First-principles data

Crystal  Space group  Case  observed  Functional  Remark  Result
BaFe$_{2}$S$_{3}$  Cmcm  +3% shear strain between [100] and [001]  -  CHGNet 0.3.0 (machine-learned potential)  -  energy relative to the unstrained cell 0.690 meV/atom; shear stress 0.356 GPa
HfWO4  P4/mmm  -  -  PBE  -  energy of formation -2.40 eV/atom
GeP$_{4}$SiZn$_{2}$  Pc  +2.4% biaxial strain in the (010) plane  -  HSE06@PBE  -  theoretical band gap 1.62 eV
Mo$_{3}$W  P2/m  -  -  EAM (force field)  without LO-TO splitting  top optical phonon 279 cm-1
AlGa$_{2}$N$_{5}$Sc$_{2}$  R3m  -  -  r²SCAN+rVV10  doubtful: it includes the strain energy of another functional's geometry  energy of formation -1.29 eV/atom
wurtzite MgO  P63mc  -2.4% uniaxial strain along [1-100], other dimensions held  -  PBEsol  -  mean distance to the nearest neighbour 1.955 Å; shortest distance from O to its first shell of neighbours 1.955 Å; longest distance from O to its first shell of neighbours 1.977 Å
CSi$_{4}$  Cm  +0.5% biaxial strain in the (0001) plane  Si0.8C0.2 (alloy, amorphous): band gap 2.0 eV (film, plasma-deposited from SiH4 and C2H4)  r²SCAN+D3(BJ)  -  theoretical band gap 0.00 eV
Cd$_{4}$S$_{3}$Se$_{2}$Zn  R3m  +0.8% biaxial strain in the (0001) plane  -  Stillinger-Weber (force field)  -  volume 25.1 Å³/atom